Computed values

crystal  space group  case  theory  remark  result
Au2In4AgSn3  Amm2  -  PET-OMAD-S (machine-learned potential)  -  cell volume per atom 23 Å^3/atom
BiSbTe3  R3m  sheet, 3 layers  optB86b-vdW  doubtful  electron affinity χ 4.6 eV
PtPdSn8 intermetallic  C222  (100)-oriented surface, 6.5 Å film  PBE  -  mean nearest-neighbour (NN) spacing 2.780 Å; film thickness measured between the outermost atomic centers 4.329 Å; minimum interatomic distance 2.709 Å
W2CoNi intermetallic  Pmmm  -  MACE-MPA-0 (machine-learned potential)  -  cell volume per atom 13 Å^3/atom